First-principles data

r2SCAN+rVV10 gives monoclinic InSnF3 in Cm, #8 an EFG tensor eigenvalue V_zz for In of -10.3 ×10²¹ V/m², a quadrupole asymmetry parameter for indium of 0.45, an unsigned quadrupole coupling constant (QCC) of In of 192 MHz, a highest NQR transition frequency for In of 31.5 MHz, an EFG tensor eigenvalue V_zz for Sn of -21.5 ×10²¹ V/m² and a quadrupole asymmetry parameter for tin of 0.13.